First-principles data

- A-type lanthanum(III) oxide, yttrium–hydrogen defect pair (Y(La)–Hᵢ), charge 0, spin 1/2, about Cs symmetry, nucleus: La with 7 O at 2.36 to 2.76 Å, 4.81 Å from the atom with the most spin, mean of 2 alike: HSE06 (remark: this charge is never the stable one) net spin within the atom's Voronoi cell 0.004 electrons, atomic p spin population ρp (PAW sphere) 0.001 electrons, d-projected spin magnetization within the atom's PAW sphere 0.001 electrons, f-projected spin magnetization within the atom's PAW sphere 0.001 electrons
- Ta at the coincidence interface of Ir(111) with O-terminated α-quartz SiO2(0001), most stable site, one solute atom per 0.83 nm², matched at 13:4 surface cells, rotated by 13.9°, SiO2 strained by -0.4% and -0.4%: r2SCAN (remark: an idealized interface, with no sites tried inside the SiO2; the partner has distorted) closest Ta-O separation at the solute atom 1.91 Å, closest Ta-Ir separation at the solute atom 2.42 Å, Bader partial charge of the Ta impurity atom 2.46 e, Voronoi cell volume of the Ta solute 11.6 Å^3
- α-cristobalite SiO₂(101) surface with 4.9 single silanol groups per nm², band of the Ta-O stretch of OH bonded to Hf and Ta (one mode per cell) at the reacting site after the step Ta-O-H* + HfCl4 → Ta-O-HfCl3* + HCl (earlier: TaCl5 binds at O-H and loses Cl as HCl, then H2O replaces the grafted group's Cl with OH, releasing HCl (four times)), 1.6 nm² surface cell: r2SCAN+rVV10 (remark: such values missed their lab check in r2SCAN+rVV10; the product may have lower forms) harmonic normal-mode frequency 489 cm⁻¹
- the intermediate in the aqueous cleavage of the Ti-N bond of Ti(OH)3-NHTi(OH)3 (a cluster model of the oxidised surface of a nitride of Ti) by HF, 3 further explicit waters, etchant at 1 mol/L, a path on which the metal first binds the new group; at this point: with the bond whole and a new group other than water on the metal: ωB97M-V/SMD//B3LYP-D4 Wiberg bond index (WBI) for the Ti-N bond to the departing group 0.45
- tantalum diboride in P6/mmm, gold replacing boron (AuB): RPBE on r2SCAN geometries (remark: not checked against measurements) solution energy of Au relative to bulk Au and bulk B 4.11 eV
- monoclinic gallia, magnesium–gallium defect pair (Mg(Ga)–Gaᵢ), charge 0, on the Ga site with 6 O at 1.94 to 2.08 Å, atom: O with 3 Ga at 1.91 to 1.93 Å and 1 Mg at 2.23 Å, 2.2 Å from the defect: r2SCAN ΔSCF (remark: such values missed their lab check) O 1s BE shift referenced to the same crystallographic site in the pristine host -0.85 eV, O 1s binding energy minus its site-averaged value in the defect-free lattice -0.74 eV, O 1s initial-state CLS vs. the equivalent site in defect-free bulk -0.73 eV, final-state contribution to the O 1s core-level shift relative to the same site in the perfect crystal -0.12 eV
- one Y atom on substrate-free monolayer 1H-MoSe₂ with a Mo-centred vacancy complex that includes all six Se neighbours, three from each face, adatom at its adsorption site, supercell with 74 sheet atoms: HSE06+rVV10 on r2SCAN+rVV10 geometries HOMO energy relative to the vacuum level on the atom's side -5.67 eV, E_LUMO − E_vac (atom side) -5.14 eV
- amorphous SiO₂ film on a β-Ga₂O₃(-201) substrate, Si atom (bonded to 4 O at 1.57 to 1.79 Å; 3.3 Å from the defect's centre; 3.6 Å into the amorphous SiO2 from the interface) at an O vacancy (charge +2; 1.3 Å into the amorphous SiO2 from the interface) in a stack: r2SCAN ΔSCF on HSE06 geometries (remark: atoms' shifts narrowly missed their lab check; one small model of the interface; includes a wider rearrangement of the stack; atoms move off their sites; the frozen core made Si's shifts 12% too large in test molecules) ΔBE (Si 2p, same atom, with defect minus without) 1.01 eV
- near-interface Si vacancy in SiO₂/Si₀.₇₅Ge₀.₂₅(001) with the Si₀.₇₅Ge₀.₂₅ strained to match Si, z = 5.0 Å into Si₀.₇₅Ge₀.₂₅, with z = 0 at interface 1, site surrounded by 1 Ge and 3 Si nearest neighbours: HSE06 (remark: one site in one model; a nearby site is lower; a lower state of another sort isn't counted; not converged with the cell's size; this method missed its lab check) thermodynamic charge-state transition energy (0/-1) measured from the valence band top of amorphous SiO₂ 3.97 eV, thermodynamic transition level (0/-1), energy below the conduction band minimum of amorphous SiO₂ 3.50 eV
- the gas-phase insertion MoCp2Cl2 + SiCl2 → Mo(SiCl3)Cp2Cl: ωB97X-D3(BJ) (remark: spin-contaminated) activation entropy ΔS‡ at 298 K and 1 bar for the singlet pathway from isolated reactants -195.1 J/(mol K), ZPE correction to the singlet barrier height measured from the isolated reactants 1.6 kJ mol⁻¹
- platinum in Fm-3m, ledge along [011] on the (100)-oriented surface, vicinal model: unreconstructed (7 -1 1), single-height steps, terrace width = 9.7 Å: PBEsol (remark: the same calculation in r2SCAN+rVV10 missed its lab check; not converged with the slab's thickness or the k-mesh) step formation energy E_step per unit cell along the step 38 meV, ledge energy per unit length 13.8 meV/Å
- monoclinic HfO2 in P21/c, Sn on Hf's site next to Ta on Hf's site, charge 0, spin 1/2, about C1 symmetry: r2SCAN on HSE06 geometries (remark: this charge is never the stable one) total spin population on the Hf atoms 0.07 electrons, total spin population on the O atoms 0.46 electrons, total spin population on the Sn atoms 0.35 electrons, total spin population on the Ta atoms 0.11 electrons
- interstitial In near the interface of amorphous SiO₂ on amorphous InGaZnO₄ (model 2), 0.6 Å into the amorphous SiO2 from interface 1, bonded to 6 O at charge +3, bonded to 6 O at charge +1, Fermi level at the VBM of amorphous InGaZnO4, against tetragonal In: HISS (remark: one site in one model; a hybrid's energy for a metal is a doubtful reference; not checked against measurements) defect formation energy in charge state +2 -5.06 eV, defect formation energy in charge state +1 -2.76 eV
- reaction Ni(dmap)2* → Ni(CH3N(CH3)CH2C(CH3)O)(dmap)* + H* on Ni/Si-terminated NiSi(111) precovered with 2.6 H per nm², 1.54 nm² cell, dmap: 1-dimethylamino-2-propoxide: optB88-vdW//rev-vdW-DF2 (remark: the same calculation in rev-vdW-DF2 missed its lab check on clean surfaces' barriers; the layer rearranges into a higher form than its reference, and a lower one may exist; the clean surface was searched harder than the layer) difference in gas-referenced transition-state energy between the covered and clean surfaces (covered − clean) 0.60 eV
- molybdenum in Im-3m, Ta substituting for Mo at a ⟨100⟩ edge dislocation, Burgers vector b = ⟨100⟩, ξ = ⟨011⟩, glide on (011), linear defect density of 1 per 8.9 Å: PBEsol dNN(Ta) at the dislocation core 2.79 Å, net charge of Ta at the dislocation core from Löwdin population analysis 0.10 e, separation between the most favourable binding site and the centre of the dislocation core 3.1 Å, excess Voronoi volume of its most stable site in the clean dislocation core 18.1 %
- amorphous InGaZnO₄ (a-InGaZnO₄), Ga atom (bonded to 5 O; 3.64 Å from the defect) at an O vacancy holding one H (charge -1; as H on metal; the missing O was bonded to 1 In, 2 Ga and 1 Zn; nearest metals Zn at 1.9 Å, Ga at 1.9 Å, In at 2.5 Å, Ga at 2.9 Å and Ga at 3.1 Å): LAK on r2SCAN geometries (remark: such values missed their lab check; a learned potential made the glass; it may ionize in a larger cell; metals trap two of the electrons, and in HSE06 such forms are almost never as stable as charge +1; includes a lasting rearrangement of the glass) nuclear quadrupole coupling constant C_Q of ⁷¹Ga -6.1 MHz
- reaction NiCp2* → Ni(cyclo[CCHCHCHCH])(Cp)* + H* on Al-terminated Ni2Al3(10-11): r2SCAN+rVV10//rev-vdW-DF2 (remark: this method puts whole depositions too far uphill) ΔEr (each adsorbed species calculated separately) -2.48 eV
- an O vacancy in amorphous In-Ga-Zn oxide (In:Ga:Zn = 1:3:6), mean over sites: HSE06 (relaxed in HSE06) (remark: a learned potential made the glass; not checked against measurements; the RPA puts such levels lower in energy; some of its traps are shallow in r2SCAN, and may ionise in a larger cell) (2+/0) CTL below the CBM 0.09 eV, CTL (+2/0) depth from the CBM, including any downhill hop at each charge 0.03 eV
- bare GaAs(110), etch step *AsH + HCl(g) → Cl (on 1 Ga) + *AsH-H (HCl splitting its H-Cl bond; once the site has reacted with 1 HCl), 1.35 nm² cell: HSE06-D3(BJ)//r2SCAN+rVV10 (remark: not checked against measurements) energy change on adsorption of the intact reactant (negative if bound) -0.75 eV, energy of reaction (infinitely separated reactants to product) -0.45 eV
- hafnium zirconate in Pc, silicon–strontium defect pair (SiHf–SrHf), polar orthorhombic phase, Hf and Zr in alternate (001) planes, charge -1, spin 1/2, about C1 symmetry, nucleus: Sr with 8 O at 2.35 to 2.93 Å, part of the defect, 4.54 Å from the atom with the most spin: HSE06 (remark: this charge is never the stable one; the sign means little, as η is near 1) nuclear quadrupole coupling constant of ⁸⁷Sr -67.2 MHz, quadrupolar asymmetry parameter ηQ 0.94
- wurtzite ZnO with Cd on 8.33% of the cation sites, (0001) film at 0% biaxial strain, one quasi-random Zn44Cd4O48 cell: r2SCAN+rVV10 cell volume normalised by the number of cation sites 24.03 Å^3, ratio of lattice constants c/a 1.607, ū (cell-averaged internal parameter) 0.3804, average biaxial film stress σf (compressive negative) 0.0 GPa
- [Fe(C₂H₃N₃)₂(H₂O)₄]2+ in water, octahedral, quintet, ligand bound by 2 ring N, protonated at ring N ×2; ligand, in any protonation state: 1,2,4-triazole: ωB97M-V/SMD//B3LYP-D4 with no outer waters Fe charge in Knizia's intrinsic atomic orbital scheme 1.41 e, mean intrinsic atomic orbital charge per 1,2,4-triazole ligand 0.17 e, average IAO charge per water ligand 0.06 e, IAO charge on the most positive H 0.434 e, unpaired spin population on the Fe atom 3.78
- aqueous oxidation of the Si-As bond of SiH2(OH)-AsH2 (a cluster model of arsenic-doped silicon) by peracetic acid with HF, extra explicit H2O: 3, etchant: 1 M and preassociated, oxidation: multistep: ωB97M-V/C-PCM//B3LYP-D4 (remark: this method missed its lab check; the change with temperature is unreliable) log10 of the reaction rate per bond in 1/s from the Eyring equation at 80 °C with the preassociated etchant complex at 1 M -1.7
- hydroxylated α-Al₂O₃(0001) surface bearing 15.3 bridging OH per nm², reaction O-H* + Al(OMe)3 → O-Al(OMe)2* + MeOH (first ligand exchange), cell area 1.37 nm²: rev-vdW-DF2//r2SCAN+rVV10 (remark: r2SCAN+rVV10 missed its lab check on barriers) E(TS) − E(adsorbed reactants) 0.25 eV, transition-state energy relative to the separated reactants -2.24 eV, transition-state energy relative to the adsorbed products 0.19 eV